Computed values

hexagonal HfCoC (P-62m, hexagonal) was studied in DFT-r2SCAN, where its DOS(E_F) (with SOC) equals 0.21 per eV per atom and its SOC-corrected cohesive energy equals 6.44 eV per atom.
ScHfZn4 (F-43m) was studied in DFT-r2SCAN, where its DOS(E_F) (with SOC) equals 0.51 per eV per atom and its SOC-corrected cohesive energy equals 2.96 eV per atom.
Within DFT-r2SCAN, hexagonal Y4C2TeSe (P-6m2, hexagonal) is found to have a DOS(E_F) (with SOC) of 0.11 per eV per atom.
Within DFT-r2SCAN, tetragonal Mg4Sn5 (I4/mmm, tetragonal) is found to have a DOS(E_F) (with SOC) of 0.49 per eV per atom.
tetragonal Sc4MnPt5 (P4/mmm, tetragonal) was studied in DFT-r2SCAN, where its DOS(E_F) (with SOC) equals 0.49 per eV per atom and its SOC-corrected cohesive energy equals 5.66 eV per atom.
Within DFT-r2SCAN, Mg5Sn6 (C2/m) is found to have a DOS(E_F) (with SOC) of 0.36 per eV per atom.
orthorhombic Ta2BC (Cmcm, orthorhombic) was studied in DFT-r2SCAN, where its DOS(E_F) (with SOC) equals 0.33 per eV per atom and its SOC-corrected cohesive energy equals 7.95 eV per atom.
tetragonal WMn2Pd9 (P4/mmm, tetragonal) was studied in DFT-r2SCAN, where its DOS(E_F) (with SOC) equals 0.44 per eV per atom.
WMoNi14 (P4/mmm) was studied in DFT-r2SCAN, where its DOS(E_F) (with SOC) equals 0.85 per eV per atom.
orthorhombic Pt2ZrAl (Pnma, orthorhombic) was studied in DFT-r2SCAN, where its DOS(E_F) (with SOC) equals 0.30 per eV per atom and its SOC-corrected cohesive energy equals 5.99 eV per atom.
Within r2SCAN+U+rVV10, Cs2MnI5 (P4/mmm) is found to have a DOS(E_F) (with SOC) of 0.37 per eV per atom.
monoclinic Ba2SrSn2As4 (C2/m, monoclinic) was studied in r2SCAN+rVV10, where its DOS(E_F) (with SOC) equals 0.12 per eV per atom.
orthorhombic Ta3Cr (Immm, orthorhombic) was studied in DFT-r2SCAN, where its DOS(E_F) (with SOC) equals 0.91 per eV per atom and its SOC-corrected cohesive energy equals 6.43 eV per atom.
Within DFT-r2SCAN, cubic NbCr4Sn (F-43m, cubic) is found to have a DOS(E_F) (with SOC) of 0.55 per eV per atom.
cubic ZrRuRhSn (F-43m, cubic) was studied in DFT-r2SCAN, where its DOS(E_F) (with SOC) equals 0.39 per eV per atom.
Within DFT-r2SCAN, tetragonal RaAl4 (I4/mmm, tetragonal) is found to have a DOS(E_F) (with SOC) of 0.23 per eV per atom.